DFT results

formula  symmetry  case  method  result
monoclinic Rb(HF)F·H2O  Cc, no. 9  -  r2SCAN  volume per atom 12 Å³ per atom
MgCo6P4  I4/mmm  -  r2SCAN  calculated band-gap energy 0.0 eV
cubic Fr2KScBr6  Fm-3m, no. 225  -  r²SCAN+rVV10  volume per atom 37 Å³ per atom
rhombohedral TlLuSe2  R-3m, no. 166  -  HSE06+D3  formation energy -1.5 eV/atom
rhombohedral SiHS  R-3, no. 148  -  r2SCAN  D_calc 1.67 g/cm^3; formation energy with respect to competing phases 53 meV atom⁻¹; E_coh 3.66 eV/atom
LiCaSb  Pnma  -  r²SCAN+rVV10  calculated minimum direct energy gap 0.94 eV
orthorhombic LaMoO3  Pnma, no. 62  element: Mo  PBEsol+U+V (U and V by linear response)  maximum atomic moment m_max within PBEsol+U+V 1.65 Bohr magnetons
triclinic BiCuF6  P-1, no. 2  -  r2SCAN  maximum magnetic moment on an individual atom 1.18 Bohr magnetons; net magnetization 0.00 T; min(E_non-FM) − EFM -40.9 meV per magnetic atom
trigonal YBe2C2  P-3m1, no. 164  -  r2SCAN  D_calc 4.12 g/cm^3; formation energy with respect to competing phases 200 meV atom⁻¹; E_coh 5.55 eV/atom; electronic density of states at the Fermi level N(EF) 0.37 per eV per atom
tetragonal Cu2InAlS4  I-4, no. 82  -  r2SCAN  volume per atom 20 Å³ per atom
Y2CuBr  R-3m  -  r2SCAN  modulus of elasticity in shear 23 GPa; Young's modulus 58 GPa
tetragonal Li4BaS3  I-42m, no. 121  -  HSE06  calculated band-gap energy 3.0 eV
triclinic K2Fe6O9  P-1, no. 2  -  r²SCAN+U  net magnetic moment μ 0.0 μB/atom
K3AgBr4  Pm-3m  -  HSE06  calculated minimum direct energy gap 3.51 eV
tetragonal SrAu2O4  I4_1/a, no. 88  -  r²SCAN+rVV10  calculated band-gap energy 2.0 eV
trigonal IrTeBr  P3m1, no. 156  -  r²SCAN+rVV10  formation energy -0.3 eV/atom